Simulation summary

## wurtzite gallium nitride, F_i–Si_Ga complex, charge 0, Cs symmetry, local vibrational mode: the 4th highest of 10 found about its light atoms, mostly of atoms other than the defect's Si and F
DFT (r2SCAN) results
remark: further local modes may be missing; may lie within the host's longitudinal optical band
share of the mode's kinetic energy (on an N 1.83 Å from the defect's Si, the higher in share of 2 such): 0.38
share of the mode's kinetic energy (on an N 1.83 Å from the defect's Si, the lower in share of 2 such): 0.33
share of the mode's kinetic energy (on an N 2.33 Å from the defect's F): 0.05
share of the mode's kinetic energy (on the defect's Si): 0.04
share of the mode's kinetic energy (on the defect's F): 0.04

## ordered Ga0.875Al0.125As in F-43m, Mn_Al center, an ordered alloy, with the pure elements as reservoirs
r2SCAN with HSE06 band edges results
remark: not checked against measurements
formation energy with Fermi level in mid gap: 0.82 eV
most stable charge with Fermi level in mid gap: -1 e

## gas-phase ligand exchange Rh(hfac)(CO)2 + Si2H6 → RhH(CO)2 + CF3C(O)CHC(CF3)OSiH2SiH3, hfac: hexafluoroacetylacetonate
ωB97X-D3(BJ) results
reaction entropy at 298 K and 1 bar: 50.0 J/(mol K)
zero-point contribution to the reaction enthalpy: -2.4 kJ/mol

## Si0.5Ge0.5(100)-(2×1), with one H on each dimer atom, then modified (added O: 19.6 per nm²), recoil ejection of SiO from the surface, kick along the outward normal to the group SiO as a whole with ligands that it shared with its neighbours, which has 2 Si-O, 1 Si-Ge and 1 O-Si bonds to the surface and whose Si lies 4.75 Å below the highest atom, 1.22 nm² cell at 0 K
r2SCAN molecular dynamics results
remark: not checked against measurements
outward kinetic energy left to the SiO once it has escaped (estimated after a recoil of 17.27 eV): 0.48 eV